Computed values

| Formula | Symmetry | Functional | Result |
|---|---|---|---|
| Sc6IrRuPt4 | C2/m | DFT (r2SCAN) | average bond length from Ru to its 8 closest atoms 2.814 Å; average bond length from Ir to its 8 closest atoms 2.814 Å |
| Nb9FeRu2 | C2/m | DFT-PBEsol | average bond length from Ru to its 8 closest atoms 2.760 Å; average bond length from Fe to its 8 closest atoms 2.742 Å |